Simulation summary

When the vapor-phase ligand metathesis of SiHCl3 with SiH2I2 giving SiHCl2I and SiH2ClI is calculated with ωB97M-V//ωB97X-D3(BJ), the transmission coefficient κ (Eckart tunneling, highest TS, 100 °C) is 1, the transmission coefficient κ (Eckart tunneling, highest TS, 200 °C) is 1, the transmission coefficient κ (Eckart tunneling, highest TS, 300 °C) is 1 and the transmission coefficient κ (Eckart tunneling, highest TS, 400 °C) is 1. We ran ωB97M-V//ωB97X-D3(BJ) on the gas-phase addition of SiH4 to MoO2Br2 to form MoO(SiH3)(OH)Br2 and found that its transmission coefficient κ (Eckart tunneling, highest TS, 100 °C) is 6.9, its transmission coefficient κ (Eckart tunneling, highest TS, 200 °C) is 2.8, its transmission coefficient κ (Eckart tunneling, highest TS, 300 °C) is 1.9 and its transmission coefficient κ (Eckart tunneling, highest TS, 400 °C) is 1.6. When the gas-phase reaction MoOF4 + Si(OH)3(Si(OH)3) → MoO(Si(OH)3)F3 + SiF(OH)3 (second reactant: a molecular model of an oxygen vacancy, which is an Si-Si bond; surface modeled: silica) is calculated with ωB97M-V//ωB97X-D3(BJ) (ωB97X-V for some structures) (remark: another of the model's groups binds in the highest saddle, which may lie too low), the transmission coefficient κ (Eckart tunneling, highest TS, 100 °C) is 1, the transmission coefficient κ (Eckart tunneling, highest TS, 200 °C) is 1, the transmission coefficient κ (Eckart tunneling, highest TS, 300 °C) is 1 and the transmission coefficient κ (Eckart tunneling, highest TS, 400 °C) is 1. When the gas-phase silylation Al(CH3CH(CH3)O)(CH3)2 + Si2H6 → Al(SiH3)(CH3)2 + SiH3OCH(CH3)2 is calculated with ωB97M-V//ωB97X-D3(BJ), the transmission coefficient κ (Eckart tunneling, highest TS, 100 °C) is 1, the transmission coefficient κ (Eckart tunneling, highest TS, 200 °C) is 1, the transmission coefficient κ (Eckart tunneling, highest TS, 300 °C) is 1 and the transmission coefficient κ (Eckart tunneling, highest TS, 400 °C) is 1. We ran ωB97M-V//ωB97X-D3(BJ) on the gas-phase ligand exchange SiCl4 + Zn(C2H5)2 → SiCl3CH2CH3 + Zn(C2H5)Cl and found that its transmission coefficient κ (Eckart tunneling, highest TS, 100 °C) is 1, its transmission coefficient κ (Eckart tunneling, highest TS, 200 °C) is 1, its transmission coefficient κ (Eckart tunneling, highest TS, 300 °C) is 1 and its transmission coefficient κ (Eckart tunneling, highest TS, 400 °C) is 1. We ran ωB97M-V//ωB97X-D3(BJ) on the vapor-phase ligand metathesis of MoO2Br2 with SiH2Cl2 giving MoO2BrCl and SiH2BrCl and found that its transmission coefficient κ (Eckart tunneling, highest TS, 100 °C) is 1, its transmission coefficient κ (Eckart tunneling, highest TS, 200 °C) is 1, its transmission coefficient κ (Eckart tunneling, highest TS, 300 °C) is 1 and its transmission coefficient κ (Eckart tunneling, highest TS, 400 °C) is 1. We ran ωB97M-V//ωB97X-D3(BJ) on the gas-phase reaction SiCl3(CH2CH2CH3) + SiH3OSiOSiH3 → SiCl(OSiH3)2(SiCl2(CH2CH2CH3)) (second reactant: a molecular model of a twofold Si, which is a silylene; surface modeled: silica) and found that its transmission coefficient κ (Eckart tunneling, highest TS, 100 °C) is 1, its transmission coefficient κ (Eckart tunneling, highest TS, 200 °C) is 1, its transmission coefficient κ (Eckart tunneling, highest TS, 300 °C) is 1 and its transmission coefficient κ (Eckart tunneling, highest TS, 400 °C) is 1. When the reaction Al(CH3)2Cl(g) + SiH4(g) → Al(SiH3)(CH3)Cl(g) + CH4(g) is calculated with ωB97M-V//ωB97X-D3(BJ), the transmission coefficient κ (Eckart tunneling, highest TS, 100 °C) is 5.3, the transmission coefficient κ (Eckart tunneling, highest TS, 200 °C) is 2.5, the transmission coefficient κ (Eckart tunneling, highest TS, 300 °C) is 1.8 and the transmission coefficient κ (Eckart tunneling, highest TS, 400 °C) is 1.5. We ran ωB97M-V//ωB97X-D3(BJ) on the gas-phase oxidative addition PtCl2(CO) + CH3OH → PtH(CH3O)Cl2(CO) and found that its transmission coefficient κ (Eckart tunneling, highest TS, 100 °C) is 1.4, its transmission coefficient κ (Eckart tunneling, highest TS, 200 °C) is 1.2, its transmission coefficient κ (Eckart tunneling, highest TS, 300 °C) is 1.2 and its transmission coefficient κ (Eckart tunneling, highest TS, 400 °C) is 1.1. When the gas-phase reaction Ru(C2H5)Cp(CO)2 + SiCl(OSiH3)3 → RuCpCl(CO)2 + Si(OSiH3)3(CH2CH3) (second reactant: a molecular model of a chloride; surface modeled: silica) is calculated with ωB97M-V//ωB97X-D3(BJ), the transmission coefficient κ (Eckart tunneling, highest TS, 100 °C) is 1, the transmission coefficient κ (Eckart tunneling, highest TS, 200 °C) is 1, the transmission coefficient κ (Eckart tunneling, highest TS, 300 °C) is 1 and the transmission coefficient κ (Eckart tunneling, highest TS, 400 °C) is 1. When the gas-phase oxidative addition of N2H4 to MoCl4 to form Mo(NH2)2Cl4 is calculated with ωB97M-V//ωB97X-D3(BJ), the κ_Eck (highest-energy TS, triplet channel, 100 °C) is 2.1, the κ_Eck (highest-energy TS, triplet channel, 200 °C) is 1.5, the κ_Eck (highest-energy TS, triplet channel, 300 °C) is 1.3 and the κ_Eck (highest-energy TS, triplet channel, 400 °C) is 1.2. When the reaction TiBr4(g) + Si2Cl6(g) → Ti(SiCl3)Br3(g) + SiBrCl3(g) is calculated with ωB97M-V//ωB97X-D3(BJ), the transmission coefficient κ (Eckart tunneling, highest TS, 100 °C) is 1, the transmission coefficient κ (Eckart tunneling, highest TS, 200 °C) is 1, the transmission coefficient κ (Eckart tunneling, highest TS, 300 °C) is 1 and the transmission coefficient κ (Eckart tunneling, highest TS, 400 °C) is 1. We ran ωB97M-V//ωB97X-D3(BJ) on vapor-phase SiCl2 insertion into a bond of BCl3 producing BCl2SiCl3 and found that its transmission coefficient κ (Eckart tunneling, highest TS, 100 °C) is 1, its transmission coefficient κ (Eckart tunneling, highest TS, 200 °C) is 1, its transmission coefficient κ (Eckart tunneling, highest TS, 300 °C) is 1 and its transmission coefficient κ (Eckart tunneling, highest TS, 400 °C) is 1. When the reaction ZrF4(g) + SiH4(g) → Zr(SiH3)F3(g) + HF(g) is calculated with ωB97M-V//ωB97X-D3(BJ), the transmission coefficient κ (Eckart tunneling, highest TS, 100 °C) is 1, the transmission coefficient κ (Eckart tunneling, highest TS, 200 °C) is 1, the transmission coefficient κ (Eckart tunneling, highest TS, 300 °C) is 1 and the transmission coefficient κ (Eckart tunneling, highest TS, 400 °C) is 1. When the gas-phase ligand exchange RhCp(CO)2 + AlCl3 → RhCl(CO)2 + AlCpCl2 is calculated with ωB97M-V//ωB97X-D3(BJ), the transmission coefficient κ (Eckart tunneling, highest TS, 100 °C) is 1, the transmission coefficient κ (Eckart tunneling, highest TS, 200 °C) is 1, the transmission coefficient κ (Eckart tunneling, highest TS, 300 °C) is 1 and the transmission coefficient κ (Eckart tunneling, highest TS, 400 °C) is 1. We ran ωB97M-V//ωB97X-D3(BJ) on the gas-phase conversion of SiHCl3 to SiCl3NHC(CH3)3 via protonolysis by (CH3)3CNH2 with release of H2 and found that its transmission coefficient κ (Eckart tunneling, highest TS, 100 °C) is 7.3, its transmission coefficient κ (Eckart tunneling, highest TS, 200 °C) is 2.9, its transmission coefficient κ (Eckart tunneling, highest TS, 300 °C) is 2 and its transmission coefficient κ (Eckart tunneling, highest TS, 400 °C) is 1.6. When the gas-phase oxidative addition RhCp + NH3 → RhH(NH2)Cp is calculated with ωB97M-V//ωB97X-D3(BJ), the κ_Eck (highest-energy TS, triplet channel, 100 °C) is 2.2, the κ_Eck (highest-energy TS, triplet channel, 200 °C) is 1.6, the κ_Eck (highest-energy TS, triplet channel, 300 °C) is 1.4 and the κ_Eck (highest-energy TS, triplet channel, 400 °C) is 1.3. We ran ωB97M-V//ωB97X-D3(BJ) on the abstraction reaction HfCl4 + SiH3 → HfCl3 + SiH3Cl in the gas phase and found that its transmission coefficient κ (Eckart tunneling, highest TS, 100 °C) is 1, its transmission coefficient κ (Eckart tunneling, highest TS, 200 °C) is 1, its transmission coefficient κ (Eckart tunneling, highest TS, 300 °C) is 1 and its transmission coefficient κ (Eckart tunneling, highest TS, 400 °C) is 1. When the vapor-phase ligand metathesis of TiCl4 with Si2H6 giving TiHCl3 and SiH3SiH2Cl is calculated with ωB97M-V//ωB97X-D3(BJ), the transmission coefficient κ (Eckart tunneling, highest TS, 100 °C) is 1, the transmission coefficient κ (Eckart tunneling, highest TS, 200 °C) is 1, the transmission coefficient κ (Eckart tunneling, highest TS, 300 °C) is 1 and the transmission coefficient κ (Eckart tunneling, highest TS, 400 °C) is 1. When the gas-phase reaction WCl5 + SiH(OSiH3)3 → WHCl4 + SiCl(OSiH3)3 (second reactant: a molecular model of a hydride; surface modeled: silica) is calculated with ωB97M-V//ωB97X-D3(BJ), the transmission coefficient κ (Eckart tunneling, highest TS, 100 °C) is 1, the transmission coefficient κ (Eckart tunneling, highest TS, 200 °C) is 1, the transmission coefficient κ (Eckart tunneling, highest TS, 300 °C) is 1 and the transmission coefficient κ (Eckart tunneling, highest TS, 400 °C) is 1. We ran ωB97M-V//ωB97X-D3(BJ) on the gas-phase reaction HfCl4 + cyclo[NHSiH2NHSiH2] → Hf(NHSiH2NHSiH2Cl)Cl3 (second reactant: a molecular model of a silazane ring of two Si; surface modeled: silicon nitride) and found that its transmission coefficient κ (Eckart tunneling, highest TS, 100 °C) is 1, its transmission coefficient κ (Eckart tunneling, highest TS, 200 °C) is 1, its transmission coefficient κ (Eckart tunneling, highest TS, 300 °C) is 1 and its transmission coefficient κ (Eckart tunneling, highest TS, 400 °C) is 1. We ran ωB97M-V//ωB97X-D3(BJ) on the gas-phase protolysis Ru(EtCp)2 + HCOOH → Ru(EtCp)(HCOO) + EtCpH (EtCpH: 1-ethylcyclopentadiene) and found that its transmission coefficient κ (Eckart tunneling, highest TS, 100 °C) is 1, its transmission coefficient κ (Eckart tunneling, highest TS, 200 °C) is 1, its transmission coefficient κ (Eckart tunneling, highest TS, 300 °C) is 1 and its transmission coefficient κ (Eckart tunneling, highest TS, 400 °C) is 1. When the gas-phase reaction HfCpCl3 + SiF(OSiH3)3 → HfCl3F + Si(OSiH3)3(cyclo[CHCHCHCHCH]) (second reactant: a molecular model of a fluoride; surface modeled: silica) is calculated with ωB97M-V//ωB97X-D3(BJ), the transmission coefficient κ (Eckart tunneling, highest TS, 100 °C) is 1, the transmission coefficient κ (Eckart tunneling, highest TS, 200 °C) is 1, the transmission coefficient κ (Eckart tunneling, highest TS, 300 °C) is 1 and the transmission coefficient κ (Eckart tunneling, highest TS, 400 °C) is 1. When vapor-phase SiH2 insertion into a bond of SiH2(CH3)2 producing CH3SiH(CH3)SiH3 is calculated with ωB97M-V//ωB97X-D3(BJ), the transmission coefficient κ (Eckart tunneling, highest TS, 100 °C) is 1, the transmission coefficient κ (Eckart tunneling, highest TS, 200 °C) is 1, the transmission coefficient κ (Eckart tunneling, highest TS, 300 °C) is 1 and the transmission coefficient κ (Eckart tunneling, highest TS, 400 °C) is 1. When the gas-phase reaction Si(CH3)2(N(CH3)2)2 + Si(OH)(CH3)(OSiH3)2 → Si(CH3)(OSiH3)2(OSi(CH3)2(N(CH3)2)) + HN(CH3)2 (second reactant: a molecular model of a silanol beside a methyl; surface modeled: a low-k organosilicate) is calculated with ωB97M-V//ωB97X-D3(BJ), the transmission coefficient κ (Eckart tunneling, highest TS, 100 °C) is 1, the transmission coefficient κ (Eckart tunneling, highest TS, 200 °C) is 1, the transmission coefficient κ (Eckart tunneling, highest TS, 300 °C) is 1 and the transmission coefficient κ (Eckart tunneling, highest TS, 400 °C) is 1. When the gas-phase ligand exchange CuCl + Al(C2H5)3 → Cu(C2H5) + Al(C2H5)2Cl is calculated with ωB97M-V//ωB97X-D3(BJ), the transmission coefficient κ (Eckart tunneling, highest TS, 100 °C) is 1, the transmission coefficient κ (Eckart tunneling, highest TS, 200 °C) is 1, the transmission coefficient κ (Eckart tunneling, highest TS, 300 °C) is 1 and the transmission coefficient κ (Eckart tunneling, highest TS, 400 °C) is 1. We ran ωB97M-V//ωB97X-D3(BJ) on the gas-phase protolysis MoH2Cp2 + CH3OH → MoH2(CH3O)Cp + CpH and found that its transmission coefficient κ (Eckart tunneling, highest TS, 100 °C) is 3, its transmission coefficient κ (Eckart tunneling, highest TS, 200 °C) is 1.9, its transmission coefficient κ (Eckart tunneling, highest TS, 300 °C) is 1.6 and its transmission coefficient κ (Eckart tunneling, highest TS, 400 °C) is 1.4. We ran ωB97M-V//ωB97X-D3(BJ) on the gas-phase oxidative addition Rh(acac)(cod) + HI → RhH(acac)(cod)I (acac: acetylacetonate, cod: 1,5-cyclooctadiene) and found that its transmission coefficient κ (Eckart tunneling, highest TS, 100 °C) is 1, its transmission coefficient κ (Eckart tunneling, highest TS, 200 °C) is 1, its transmission coefficient κ (Eckart tunneling, highest TS, 300 °C) is 1 and its transmission coefficient κ (Eckart tunneling, highest TS, 400 °C) is 1. When the gas-phase addition of CH3OH to VOCl3 to form V(CH3O)(OH)Cl3 is calculated with ωB97M-V//ωB97X-D3(BJ), the transmission coefficient κ (Eckart tunneling, highest TS, 100 °C) is 5.5, the transmission coefficient κ (Eckart tunneling, highest TS, 200 °C) is 2.6, the transmission coefficient κ (Eckart tunneling, highest TS, 300 °C) is 1.9 and the transmission coefficient κ (Eckart tunneling, highest TS, 400 °C) is 1.6. We ran ωB97M-V//ωB97X-D3(BJ) on the vapor-phase ligand metathesis of In(CH3)3 with BCl3 giving In(CH3)2Cl and BCl2CH3 and found that its transmission coefficient κ (Eckart tunneling, highest TS, 100 °C) is 1.1, its transmission coefficient κ (Eckart tunneling, highest TS, 200 °C) is 1, its transmission coefficient κ (Eckart tunneling, highest TS, 300 °C) is 1 and its transmission coefficient κ (Eckart tunneling, highest TS, 400 °C) is 1. We ran ωB97M-V//ωB97X-D3(BJ) on oxygen atom transfer between CrO2Cl2 and CO to give CrOCl2 and CO2 in the gas phase (remark: spin-contaminated) and found that its Eckart tunneling correction factor for the highest transition state on the singlet pathway at 100 °C is 1.3, its Eckart tunneling correction factor for the highest transition state on the singlet pathway at 200 °C is 1.2, its Eckart tunneling correction factor for the highest transition state on the singlet pathway at 300 °C is 1.1 and its Eckart tunneling correction factor for the highest transition state on the singlet pathway at 400 °C is 1.1. When the vapor-phase ligand metathesis of GaF3 with BH3 giving GaHF2 and BH2F is calculated with ωB97M-V//ωB97X-D3(BJ), the transmission coefficient κ (Eckart tunneling, highest TS, 100 °C) is 1, the transmission coefficient κ (Eckart tunneling, highest TS, 200 °C) is 1, the transmission coefficient κ (Eckart tunneling, highest TS, 300 °C) is 1 and the transmission coefficient κ (Eckart tunneling, highest TS, 400 °C) is 1.